First-principles data

GGA-PBEsol run on β-Ga2O3 [C2/m], Br on O's site, threefold (two octahedral Ga neighbors) O site, charge +1 finished: distance from Br to Ga (the nearest Ga) = 2.41 Å, stretching force constant between Br and Ga (the nearest Ga) = 5.1 eV/Å², distance from Br to Ga (the 2nd to 3rd nearest Ga) = 2.45 Å, stretching force constant between Br and Ga (the 2nd to 3rd nearest Ga) = 4.6 eV/Å²